Calculated properties

compound  symmetry  functional  distance to the next valence band [eV]
Ge3Si2O(PO4)6  P-31c  r2SCAN meta-GGA  0.00
BaLaAuTe₃  Cmcm, No. 63  r2SCAN+rVV10  0.05
C14H11NO2S  P-1  r2SCAN+rVV10  0.00
Na₂LaInCl₆  R3, No. 146  r2SCAN+rVV10  1.59
Ba₆Te₃Se₂S  C2/m, No. 12  r2SCAN+rVV10  0.00
zinc sulphide  P3m1, No. 156  r2SCAN meta-GGA  0.00
PoBr  C2/m, No. 12  r2SCAN+rVV10  0.58
SrGaSbO₅  C2/c, No. 15  r2SCAN meta-GGA  0.20